DFT results

Calculations on Ba3Lu2O7 (I4/mmm) (under 6 GPa) with r²SCAN+SOC yield a near-Fermi-level density of states (DOS, window half-width ≈ 0.4 eV) of 0.721 states/eV per atom.